Calculated properties

| Crystal | Space group | Functional | Largest local spin magnetic moment μ_spin [μB] |
|---|---|---|---|
| NiRhF6 | R-3, rhombohedral | HLE17 | 1.722 |
| Cs2NiP2S6 | P21/c | LDA | 1.198 |